First-principles data

Calculations on the O-transfer channel of the gas-phase Ir(CH2CHCH2)(CO)2 + N2O reaction leading to IrO(CH2CHCH2)(CO)2 + N2 with CCSD(T)//ωB97X-D3(BJ) (remark: the same calculation in ωB97M-V missed its lab check on transition metals' reaction enthalpies) yield a Δ_rH(298 K) of -84.5 kJ/mol. Calculations on the gas-phase dissociation Co(MeCp)(chd) → Co(MeCp) + chd (chd: 1,3-cyclohexadiene) with PBE0-D3(BJ)//ωB97X-D3(BJ) (remark: not checked against measurements) yield an energy required to break the bond at T = 0 K of 2.51 eV. Calculations on Ru36Al54N10 in amorphous form (rapidly cooled from the liquid state) with r2SCAN on PBEsol geometries (remark: a learned potential made the glass) yield a DOS(E_F) of 0.41 states/(eV atom). Calculations on SrO-ended tetragonal SrTiO3(001) after HF adsorption at 2.5 per nm² on the bare surface (lateral cell area of 1.21 nm²) with RPBE//r2SCAN+rVV10 yield a vacuum potential energy step change from the unmodified surface, relative to the deep-slab potential of 1.57 eV. With HSE06-D3(BJ)//r2SCAN+rVV10, we obtain for the reaction Zr* + 4 F* + 3 SiI4(g) → Zr vacancy + ZrFI3(g) + 3 SiFI3(g) at a top Zr atom (originally bonded to 6 F) on beta-ZrF4 (-111) (lateral cell area of 1.80 nm²) (remark: r2SCAN+rVV10 missed its lab check on which materials etch) a total reaction energy per atom removed of 1.91 eV. Calculations on Si-N bond scission by aqueous H3PO4 in Si(OH)3-NHSi(OH)3 (a model cluster for Si3N4) (3 additional explicit water molecules, 1 M etchant, associative mechanism) with ωB97M-V/C-PCM//B3LYP-D4 (remark: this method missed its lab check; in ωB97M-V/SMD it lies below a neighboring minimum, so is no barrier from that side) yield a G(TS2) − G(separated reactants) for H transfer at 25 °C of 13.6 kJ/mol. With DFT-r2SCAN, we obtain for BeCu (space group Pm-3m) (pure shear stress on the (110) plane in the [1-11] direction) a normal strain ε_n across the shear plane at γ = 1.4% of 0.0 %, a normal strain ε_n across the shear plane at γ = 3.5% of 0.2 %, a normal strain ε_n across the shear plane at γ = 7% of 0.5 %, a normal strain ε_n across the shear plane at γ = 10.5% of 1.0 %, a normal strain ε_n across the shear plane at γ = 12.2% of 1.4 % and a normal strain ε_n across the shear plane at γ = 14% of 1.8 %. Calculations on the gas-phase Br/N(CH3)2 exchange between TaBr5 and Al(N(CH3)2)3 yielding Ta(N(CH3)2)Br4 and Al(N(CH3)2)2Br with r2SCAN-D4//ωB97X-D3(BJ) (remark: not checked against measurements) yield an enthalpy of the singlet transition state for step 2 of 2 relative to the separated reactants at 298 K of -83.6 kJ/mol. With DFT-HSE06, we obtain for Ge on Zr's site next to Si on Zr's site in monoclinic ZrO2 (space group P21/c) (charge +1, spin 1/2, about C1 symmetry, nucleus: O with 3 Zr at 2.03 to 2.21 Å, 2.79 Å from the atom with the most spin) an oxygen-17 hyperfine interaction tensor eigenvalue closest to zero of -0.04 MHz, a principal component of A(¹⁷O) with the second-largest magnitude of -0.19 MHz, an oxygen-17 hyperfine interaction tensor eigenvalue farthest from zero of -13.0 MHz and a core contribution to the ¹⁷O Fermi contact term of 3.48 MHz. With DFT-r2SCAN, we obtain for interstitial B in the Si4O5N2/Si(001) interface region (0.5 Å into the amorphous Si4O5N2 from interface 2, bonded to 1 O + 2 Si at charge +1, bonded to 1 N + 1 O + 1 Si at charge -1, Fermi level at the VBM of Si, against α-rhombohedral B) (remark: one site in one model; its depth differs with its charge; not checked against measurements) an E_f (q = +1) of 1.57 eV. Calculations on Pd replacing Si in zinc-blende Si0.5Ge0.5 (an ordered alloy, charge +1, spin 1/2, about C3v symmetry, nucleus: Si with 4 Ge at 2.40 Å, 5.99 Å from the atom with the most spin, mean of 3 alike) with PBEsol on HSE06 geometries (remark: sensitive to the k-mesh; the isotropic part lacks core polarization) yield a ²⁹Si Fermi contact term of -8.31 MHz and an anisotropic HF interaction constant b for ²⁹Si (defined by A∥ = a + 2b) of -1.93 MHz. Calculations on vacancy-assisted In migration in HfN (space group Fm-3m) (on the N sublattice, in a pair with one N vacancy) with optB86b-vdW on r2SCAN geometries (remark: the same calculation in r2SCAN missed its lab check) yield a diffusion activation energy at constant vacancy concentration of 2.90 eV. With LC-ωPBE-D3(BJ)/SMD//B3LYP-D4 with no outer waters, we obtain for the aqueous equilibrium [Zn(C2H4NO2)2(H2O)2] + C2H4NO2⁻ ⇌ [Zn(C2H4NO2)3]⁻ + 2 H2O (ligand, in any protonation state: glycinate) (remark: the same calculation in ωB97M-V/SMD missed its lab check; the method's mean absolute error on like measurements is 10.4 log units) a log10 of the stability constant at 25 °C of 9.7. With r2SCAN+rVV10, we obtain for the reaction Si-H + HBr → Si-Br + H2 of one molecule with one Si-H bond in silicon-rich hydrogenated amorphous silicon nitride (SiN:H) with 13% H (modelled as Si52N56H16) (at one 1.48 Å bond picked as typical, with the attacked Si bonded to 1 H, 2 N and 1 Si, and the leaving H to 1 Si) (remark: not checked against measurements; the glass is a bond-switching model; other bonds change too; the molecule is no longer intact at the start) a pre-reactive complex energy relative to the separated reactants (free molecule and empty glass) of -0.15 eV. Calculations on an added N atom (bonded to 3 Si at 1.83 to 1.86 Å; 1.0 Å into the Si from the interface) at a Si dangling bond (backed by three Si) with N in place of the Si (charge 0; 1.0 Å into the Si from the interface) in a stack of HfO2 on (001) silicon with r2SCAN ΔSCF on HSE06 geometries (remark: atoms' shifts narrowly missed their lab check; one small model of the interface) yield a N 1s peak position in binding energy (zero at the Si VBM, one-point experimental calibration) of 397.30 eV. Calculations on gaseous MgS (name: magnesium monosulfide) with binary-encounter-Bethe (BEB) theory on G0W0 levels//ωB97X-D3(BJ) (remark: not checked against measurements) yield a σ_ion (total, electron impact, 50 eV) of 10.2 Å², a σ_ion (total, electron impact, 70 eV) of 9.53 Å², a σ_ion (total, electron impact, 100 eV) of 8.37 Å², a σ_ion (total, electron impact, 200 eV) of 5.76 Å², a σ_ion (total, electron impact, 500 eV) of 3.04 Å² and a σ_ion (total, electron impact, 1000 eV) of 1.76 Å². With DFT-r2SCAN, we obtain for a Zn atom (bonded to 4 O; 3.82 Å from the defect) at interstitial H (charge +1; as a hydroxyl; nearest metals Ga at 2.2 Å, Zn at 2.3 Å, Zn at 2.3 Å, Zn at 2.7 Å and Zn at 2.8 Å) in amorphous indium gallium zinc oxide with an atomic ratio of In:Ga:Zn = 1:3:6 (remark: such values missed their lab check; a learned potential made the glass; includes a lasting rearrangement of the glass) an electric quadrupole interaction constant C_Q(⁶⁷Zn) of -21.0 MHz and an asymmetry parameter η of the electric field gradient tensor of 0.81. Calculations on a parallel-plate capacitor of wurtzite-type AlN(0001) with both Pt(111) plates grounded (8 cation planes thick, fcc Pt strained to fit the film, abrupt single-domain model, with 1/3 N removed for each outermost cation at its top interface) with LDA on r2SCAN+rVV10 geometries (remark: not checked against measurements; an electrode reconstructed) yield an average electron barrier of the two contacts, poled up minus poled down of -0.67 eV and an energy per unit area for upward polarization relative to downward of 0.67 J/m². With PBE0-D3(BJ)//ωB97X-D3(BJ), we obtain for gaseous VCpF (name: (cyclopentadienyl)fluorovanadium) (remark: not checked against measurements; a ground state's spin is unsure; the ion is at best metastable) a vertical detachment energy of the anion of 0.38 eV. Calculations on the gas-phase dissociative ionization e⁻ + MnCp(CO)2(NCMe) → MnCp(CO)2 + MeCN⁺ + 2 e⁻ (NCMe: acetonitrile) with B2GP-PLYP-D3(BJ)//ωB97X-D3(BJ) (remark: not checked against measurements; the double hybrid and the other functionals disagree; a ground state's spin is unsure; spin-contaminated) yield a thermochemical threshold at 0 K of 14.12 eV. Calculations on a Zn monovacancy adjacent to Cl replacing Te in zinc-blende ZnTe (charge -1, C3v symmetry, local vibrational mode: the only one, mostly of atoms other than the defect's Cl, in a phonon gap) with DFT-r2SCAN yield a mode KE fraction on one Zn at 2.56 Å from defect Cl (higher of 2 values) of 0.12, a fraction of the mode's kinetic energy on a Zn atom 2.56 Å from the defect's Cl atom (smaller fraction of 2 such atoms) of 0.12, a fraction of the mode's kinetic energy on a Zn atom 2.57 Å from the defect's Cl atom of 0.12 and a fractional contribution of the defect's chlorine atom to the kinetic energy of the mode of 0.09. With r2SCAN on HSE06 geometries, we obtain for C on O's site next to C on O's site in HfO2 (space group Pca21) (charge -1, spin 1/2, on the O site with 4 Hf at a mean 2.18 Å and the O site with 4 Hf at a mean 2.18 Å, about C1 symmetry, nucleus: Hf with 6 O at 2.03 to 2.86 Å and 2 C at 2.16 to 2.19 Å, 2.19 Å from the atom with the most spin) (remark: the electron may be partly the host's own) a N↑ − N↓ in the atom's Voronoi cell of 0.005 electrons. With r2SCAN+rVV10, we obtain for a short-circuited Cu(001)/PbTiO3(001)/Cu(001) capacitor with a tetragonal P4mm film (TiO2-terminated bottom, PbO-terminated top, 16 cation monolayers, fcc Cu electrodes strained to match the film, abrupt single-domain supercell, polarization pointing toward the top electrode, plane 1 at the interface the polarization points away from) (remark: not checked against measurements; the electrode is strained by up to 8.7%) an electronic density of states D(E_F) in cation layer 7 of 6.1e-06 per eV per cation, an electronic density of states D(E_F) in cation layer 8 of 1.9e-07 per eV per cation, an electronic density of states D(E_F) in cation layer 9 of 3.5e-06 per eV per cation, an electronic density of states D(E_F) in cation layer 10 of 2.1e-06 per eV per cation, an electronic density of states D(E_F) in cation layer 11 of 7.5e-05 per eV per cation and an electronic density of states D(E_F) in cation layer 12 of 0.00010 per eV per cation. Calculations on an O vacancy with added 2 F (charge +2; 0.3 Å into the orthorhombic Hf0.5Zr0.5O2 from the interface; nearest its centre are F at 1.3 Å, Hf at 1.3 Å and O at 1.7 Å) in a stack of orthorhombic Hf0.5Zr0.5O2(100)/amorphous SiO2 stack with PBEsol on HSE06 geometries (remark: atoms' shifts narrowly missed their lab check; one small model of the interface; the alloy is an ordered stand-in; the defect has rebonded away from its first site) yield a defect-induced initial-state O 1s CLS of a single atom at 3.0 Å from the centre of the defect of 0.74 eV, a defect-induced initial-state O 1s CLS of a single atom at 3.1 Å from the centre of the defect of 0.65 eV, a defect-induced initial-state Si 2p CLS of a single atom at 3.1 Å from the centre of the defect of 0.45 eV, a defect-induced initial-state Zr 3d CLS of a single atom at 3.4 Å from the centre of the defect of 0.50 eV, a defect-induced initial-state O 1s CLS of a single atom at 3.4 Å from the centre of the defect of 0.65 eV and a defect-induced initial-state O 1s CLS of a single atom at 3.7 Å from the centre of the defect of 0.64 eV.